DFT results

Task: estimate the r2SCAN result for Mg3PN (P4/mbm, no. 127) (remark: has imaginary modes; without LO-TO splitting).
Answer: highest phonon wavenumber at q = 0 (without LO–TO splitting) 581 cm-1

Q: What does r2SCAN give for HfCuGe (I4/mmm, no. 139) (remark: without LO-TO splitting)?
A: The highest phonon wavenumber at q = 0 (without LO–TO splitting) is 239 cm-1.

Task: estimate the r2SCAN result for BaRu2Xe5F22 (Fmmm, no. 69) (remark: without LO-TO splitting).
Answer: highest phonon wavenumber at q = 0 (without LO–TO splitting) 657 cm-1

Task: estimate the r2SCAN result for HgBeS2 (Pna21) (remark: without LO-TO splitting).
Answer: highest phonon wavenumber at q = 0 (without LO–TO splitting) 553 cm-1